Computed values

[DFT (r2SCAN)] tetragonal PuSb (#123): theoretical band gap = 0.00 eV
[hybrid DFT (HSE06)] monoclinic ordered Sn0.2Ge0.8Se (#12), -0.5% uniaxial strain along [100]: theoretical band gap = 0.00 eV
[CAM-B3LYP] triclinic ordered Cs0.4Na0.2Li0.4Br (#1), Cm order: theoretical band gap = 8.36 eV
[DFT (r2SCAN)] CrB-type ScSi (#63), at 4 GPa: theoretical band gap = 0.00 eV; vs experiment: ScSi (Cmcm) at ambient pressure: band gap 0 eV (metallic, no gap)
[hybrid DFT (HSE06)] rhombohedral Be2Zn5S7 (#160), +3% biaxial strain in the (0001) plane, other dimensions held: theoretical band gap = 3.49 eV
[HSE06+D3(BJ)] orthorhombic C3H5N3O8 (#36), at 4 GPa: theoretical band gap = 5.48 eV
[DFT (r2SCAN)] Ni6CuGe (P-6m2), +1% uniaxial strain along [1-100]: theoretical band gap = 0.00 eV
[hybrid DFT (HSE06)] YPd2Al (P63/mmc), +2% biaxial strain in the (0001) plane: theoretical band gap = 0.00 eV
[HSE06+D3] SnPt4S3Se7 (P3m1): theoretical band gap = 0.64 eV
[LAK] Zr2InN (P63/mmc), +6.75% shear strain between [0001] and [1-100]: theoretical band gap = 0.00 eV
[GW (G0W0@r2SCAN)] SeO3 (P-421c), at 6 GPa: theoretical band gap = 5.05 eV
[MVS] cubic NbCu7 (#225): theoretical band gap = 0.00 eV
[hybrid DFT (HSE06)] rhombohedral CoAg (#166), spins alternating (0001) planes: theoretical band gap = 0.00 eV
[hybrid DFT (HSE06)] trigonal Rh2Cu7 (#162): theoretical band gap = 0.00 eV
[PBEsol+DMFT] tetragonal ZrCo2P2 (#139): theoretical band gap = 0.00 eV
[HISS] hexagonal TaCoIr (#194): theoretical band gap = 0.00 eV